According to rev-vdW-DF2, the dissociation of adsorbed COOH into adsorbed CO2 and H on the Al/Co-terminated CoAl(110) surface (remark: not checked against measurements) has a ΔEr (each adsorbed species calculated separately) of -0.52 eV. At the CCSD(T)//ωB97X-D3(BJ) level, the metathesis reaction BCl3 + SiH(CH3)3 → BHCl2 + SiCl(CH3)3 in the gas phase (remark: not checked against measurements) shows a ΔHr(T = 298 K) of -41.6 kJ/mol. According to optB88-vdW//rev-vdW-DF2, CCHCH2CCCH2CH2CHO(ads) → CCHCH2CCCH2CH2CO(ads) + H(ads) on the Ru(0001) surface (remark: not checked against measurements) has a ΔEr (each adsorbed species calculated separately) of -0.44 eV. At the r2SCAN-D4//PBE0-D3(BJ) level, the gas-phase reaction CH3CH(CH3)NCHCHO → CH3C(CH3)NCHCHO + H (remark: not checked against measurements) shows a ΔHr(T = 298 K) of 289.4 kJ/mol. According to rev-vdW-DF2, Mo(N(CH3)2)3/Mo5Si3(110) (Si-terminated) has a closest Mo(ads)–Si(surf) contact of 2.52 Å, a shortest adsorbate-surface Mo-Mo bond length of 3.03 Å, a closest C(ads)–Mo(surf) contact of 2.66 Å, a closest H(ads)–Mo(surf) contact of 2.10 Å, a closest N(ads)–Mo(surf) contact of 2.20 Å and a longest molybdenum-nitrogen bond length in the adsorbate of 2.24 Å. According to DFT-r2SCAN, an O atom (bonded to 2 Ga and 1 Zn; to 1 In, 2 Ga and 1 Zn without the defect; 2.79 Å from the defect) at interstitial H (charge -1; as a hydroxyl; nearest metals Zn at 2.4 Å, Ga at 2.4 Å, Ga at 2.8 Å, Ga at 3.4 Å and Ga at 3.6 Å) in a-InGaZnO4 obtained at a quenching rate of 270 K ps⁻¹ (remark: such values missed their lab check; a learned potential made the glass; metals trap two of the electrons, and in HSE06 such forms are almost never as stable as charge +1; includes a lasting rearrangement of the glass) has a nuclear quadrupole coupling constant C_Q of ¹⁷O of 5.44 MHz and an electric field gradient asymmetry parameter of 0.38. At the B2GP-PLYP-D3(BJ)//ωB97X-D3(BJ) level, the gas-phase dissociative ionization e⁻ + InH(OEt) → In(OEt) + H⁺ + 2 e⁻ (remark: not checked against measurements) shows a thermodynamic threshold energy at 0 K of 14.31 eV. According to DFT-r2SCAN, a vacancy of N next to a vacancy of Si in β-Si3N4 (P63/m) (on the N site with 3 Si neighbours at a mean 1.73 Å, net spin 0 μB at charge -1 and 1 μB at charge -2, in a metastable form at charge -1) (remark: a lower electronic state was found; one charge is never the lowest (negative U); such energies were too low in their lab check) has an Eem for electron capture at q = -1 (vertical, if radiative) of 4.02 eV, an E_opt (vertical), electron photoionization to the conduction band from charge -2 of 4.63 eV, a vertical optical emission energy, defect to valence band, charge -2 before capture of 0.36 eV and a vertical photoionization energy for hole emission from charge state -1 of 0.97 eV.